Calculated properties

* HgInSeCl in No. 156: r2SCAN+rVV10 Hg-site V_zz -0.98 ×10²¹ V/m², Hg quadrupolar asymmetry parameter η_Q 0.00, magnitude of the Hg quadrupole coupling constant 9.14 MHz, maximum mercury nuclear quadrupole resonance (NQR) frequency 4.57 MHz